Relaxed structures from a DFT study of the reaction N-H* + Ta(NtBu)(NMe2)3 → N-Ta(NtBu)(NMe2)2* + HNMe2 (first ligand exchange) on β-Si3N4(0001) with 6.0 NH2 and 6.0 NH per nm²

They can include metastable forms, forms that only their symmetry keeps from distorting, and reference structures, such as a clean host or a free molecule. Many lattices were held, and may come from another functional. Learned potentials proposed many of the starting structures, and made any amorphous part.

A slab (8 C, 65 H, 72 N, 45 Si and 1 Ta atoms), relaxed in r2SCAN+rVV10 with the first 60 atoms held:
191
Lattice="13.1581 0 0 -6.5791 11.3953 0 0 0 30" pbc="T T F"
H 10.907 0.976 6
H 6.859 1.361 6
H 1.971 1.461 6
H 4.328 4.775 6
H 0.28 5.159 6
H 8.55 5.26 6
H -2.251 8.573 6
H 6.859 8.958 6
H 1.971 9.058 6
H 4.546 1.866 6.36
H -0.657 2.727 6.36
H 9.269 3.005 6.359
H -2.033 5.664 6.36
H 5.922 6.525 6.36
H 2.689 6.803 6.359
H 4.546 9.463 6.36
H -0.657 10.323 6.36
H -3.89 10.602 6.359
N 8.772 0 7.197
Si 10.487 0.212 7.197
Si 7.731 1.379 7.197
Si 1.52 2.207 7.197
N -0.203 2.392 7.197
N 4.609 2.426 7.197
N 8.752 2.779 7.197
N 2.193 3.798 7.197
Si 3.908 4.011 7.197
Si 1.152 5.177 7.197
Si 8.099 6.006 7.197
N -1.97 6.225 7.197
N 6.376 6.191 7.197
N 2.173 6.577 7.197
N -4.386 7.597 7.197
Si -2.672 7.809 7.197
Si 7.731 8.975 7.197
Si 1.52 9.804 7.197
N -0.203 9.989 7.197
N 4.609 10.023 7.197
N -4.406 10.375 7.197
N 4.386 0 8.649
N 10.985 1.02 8.649
N 1.97 1.372 8.649
N 6.783 1.406 8.649
Si 5.059 1.591 8.649
Si -1.152 2.42 8.649
Si 9.251 3.586 8.649
N -2.193 3.799 8.649
N 4.406 4.818 8.649
N 0.203 5.205 8.649
N 8.549 5.171 8.649
Si -1.52 5.389 8.649
Si 5.427 6.218 8.649
Si 2.672 7.384 8.649
N 4.386 7.597 8.649
N -2.173 8.617 8.649
N 1.97 8.969 8.649
N 6.782 9.003 8.649
Si 5.059 9.188 8.649
Si -1.152 10.017 8.649
Si -3.908 11.183 8.649
N 8.774 0.001 10.121
Si 10.495 0.202 10.106
Si 7.739 1.388 10.101
Si 1.504 2.206 10.103
N -0.221 2.391 10.097
N 4.616 2.412 10.095
N 8.761 2.791 10.094
N 2.192 3.796 10.13
Si 3.913 3.997 10.101
Si 1.16 5.188 10.1
Si 8.085 6.008 10.099
N -1.961 6.211 10.095
N 6.361 6.188 10.093
N 2.182 6.587 10.092
N -4.385 7.597 10.128
Si -2.664 7.798 10.102
Si 7.739 8.988 10.1
Si 1.506 9.807 10.098
N -0.22 9.991 10.095
N 4.62 10.012 10.093
N -4.397 10.391 10.095
N 1.95 8.97 11.543
N 10.995 0.999 11.567
N 1.945 1.374 11.562
N 6.796 1.421 11.554
Si 5.078 1.588 11.558
Si -1.166 2.406 11.559
Si 9.246 3.601 11.553
N 4.41 4.8 11.556
N 0.217 5.217 11.556
N 8.533 5.175 11.552
Si -1.503 5.386 11.554
Si 5.412 6.206 11.552
Si 2.668 7.403 11.55
N 4.387 7.597 11.639
N -2.167 8.598 11.557
N 6.797 9.016 11.553
Si 5.076 9.184 11.552
Si -1.16 10.004 11.56
Si -3.91 11.198 11.559
N 4.388 0 11.652
N -2.193 3.799 11.652
N 4.569 2.454 12.941
N 8.749 2.728 12.936
N -2.016 6.248 12.939
N 6.417 6.222 12.933
N 2.176 6.532 12.934
N -0.157 9.999 12.945
N 4.565 10.04 12.934
N -4.402 10.32 12.939
Si 10.466 0.21 13.031
Si 7.722 1.359 13.019
Si 1.537 2.21 13.024
N -0.165 2.436 12.952
Si 3.9 4.024 13.02
Si 1.155 5.17 13.012
Si 8.109 6.01 13.006
Si -2.681 7.823 13.019
Si 7.726 8.958 13.013
Si 1.542 9.801 13.008
N 2.187 11.391 13.136
N 2.193 3.8 13.181
N -4.385 7.594 13.176
H 4.177 1.821 13.638
H 9.477 2.727 13.647
H -0.465 3.177 13.59
H -2.444 5.614 13.615
H 2.928 6.499 13.622
H 6.082 6.906 13.613
H 4.136 9.402 13.608
H -3.644 10.272 13.622
H -0.482 10.687 13.627
H 11.887 1.399 14.344
N 6.759 1.275 14.443
N 2.086 1.373 14.433
N 4.335 4.93 14.427
N 0.156 5.108 14.427
N 8.654 5.18 14.427
N -2.245 8.72 14.429
N 6.719 8.888 14.416
N 2.155 9.014 14.411
H 1.768 0.419 14.547
N 10.947 1.007 14.487
H -0.505 5.869 14.533
H 6.05 9.641 14.517
H 6.113 2.027 14.636
H 8.305 4.24 14.57
H 5.316 5.141 14.554
H -1.268 8.946 14.557
H 1.827 8.092 14.661
H 2.235 9.637 15.208
H 7.286 0.993 15.266
H 1.984 1.898 15.292
H 3.914 4.596 15.284
H 0.687 4.967 15.278
H 8.539 5.74 15.263
H -2.667 8.393 15.288
H 7.222 8.726 15.279
H -2.503 4.62 15.864
H -1.281 3.365 16.061
H 0.34 9.79 16.186
Ta 10.406 1.086 16.422
C -2.108 3.877 16.57
H 5.298 10.028 16.671
N 8.952 0.098 16.856
N 10.02 2.93 16.976
H -0.341 11.229 16.953
H 8.448 4.336 17.065
H 2.586 8.801 17.116
C 0.231 10.316 17.138
H 6.941 10.577 17.054
H -1.684 4.398 17.441
C 5.894 10.596 17.396
N 11.985 0.561 17.517
C 8.917 3.551 17.675
C 1.602 10.648 17.743
H -0.345 9.682 17.82
H 8.162 2.804 17.915
C 2.373 9.353 18.034
H 0.6 1.365 18.334
H 5.842 10.06 18.356
C -0.48 1.304 18.545
H 3.325 9.59 18.516
H -0.871 2.321 18.616
H 9.258 4.02 18.61
H 1.798 8.702 18.701
H 7.38 0.906 18.903
C 1.385 11.392 19.069
H 8.927 0.279 19.505
H 12.566 0.828 19.532
H 0.845 10.765 19.786
